Simulation summary

| Formula | Space group | Case | Theory | Remark | Result |
|---|---|---|---|---|---|
| ε-Ag<sub>3</sub>Sn | Pmmn | [010] axis strained by +1.5%, remaining dimensions unchanged | GGA-PBEsol | - | density of states within about 0.2 eV of the Fermi level 0.260 states/eV per atom; energy relative to the unstrained cell 1.809 meV/atom; uniaxial stress, positive in tension 1.956 GPa |
| PtNi2Al | I-4m2 | - | DFT-LDA | - | density of states within about 0.2 eV of the Fermi level 1.186 states/eV per atom; mean Fermi velocity 2.178 10⁵ m/s; largest spin moment on one atom 0.000 μB |
| CoPd<sub>5</sub> | P-62m | - | optB88-vdW+SOC | - | density of states within about 0.2 eV of the Fermi level 1.428 states/eV per atom; largest spin moment on one atom 2.114 μB; largest orbital moment on one atom, in size 0.125 μB |
| TiVNi | I4mm | on the lattice of TiNbNi | HSE | - | density of states within about 0.2 eV of the Fermi level 0.437 states/eV per atom; mean Fermi velocity 3.749 10⁵ m/s |
| Zr2Ir3Cd2 | R-3m | +2.4% uniaxial strain along [1-100] | HSEsol | - | density of states within about 0.2 eV of the Fermi level 0.395 states/eV per atom; energy relative to the unstrained cell 5.672 meV/atom; uniaxial stress, positive in tension 3.879 GPa |
| V<sub>3</sub>N | P6<sub>3</sub>22 | using the Fe<sub>3</sub>N cell parameters | GGA-PBEsol | - | density of states within about 0.2 eV of the Fermi level 1.088 states/eV per atom |
| CdFe2SiP | I4mm | - | vdW-DF-cx | doubtful: the average over energy may be far from the value at the Fermi level itself, and can even change the other way | density of states within about 0.2 eV of the Fermi level 0.820 states/eV per atom |
| Ti3Ir2Ga3 | P-62m | - | BEEF-vdW | - | density of states within about 0.2 eV of the Fermi level 0.461 states/eV per atom |
| Nb<sub>3</sub>Au | Pm-3n | (111) in-plane biaxial strain of +3% | HSE | - | density of states within about 0.2 eV of the Fermi level 1.142 states/eV per atom; energy relative to the unstrained cell 18.68 meV/atom; mean in-plane stress, positive in tension 5.939 GPa |
| YCu<sub>5</sub>As | P4/mmm | - | DFT-LDA | - | density of states within about 0.2 eV of the Fermi level 0.433 states/eV per atom |
| Hf<sub>2</sub>V<sub>2</sub>C<sub>3</sub>N | Pmmm | - | r²SCAN | - | density of states within about 0.2 eV of the Fermi level 0.376 states/eV per atom |
| FePd7 | Fm-3m | - | DFT-LDA | - | density of states within about 0.2 eV of the Fermi level 1.384 states/eV per atom; spin polarisation near the Fermi level -27.66 %; largest spin moment on one atom 3.178 μB |
| Na<sub>2</sub>WOCl<sub>5</sub> | I4mm | - | BLYP | - | density of states within about 0.2 eV of the Fermi level 0.394 states/eV per atom |
| BaAgZn2Ga | Imm2 | at 3 GPa | AM05 | - | density of states within about 0.2 eV of the Fermi level 0.488 states/eV per atom |
| Ta2CoAl3 | R-3m | - | WC | - | density of states within about 0.2 eV of the Fermi level 0.792 states/eV per atom; shear modulus (Hill average) 119.1 GPa; Young's modulus (Hill average) 294.5 GPa; elastic constant C11 335.4 GPa; elastic constant C12 97.87 GPa; elastic constant C13 113.5 GPa |
| Mg<sub>2</sub>Y<sub>3</sub>Al | P-3m1 | using the Mg<sub>2</sub>Y<sub>3</sub>In cell parameters | HSE | - | density of states within about 0.2 eV of the Fermi level 0.696 states/eV per atom |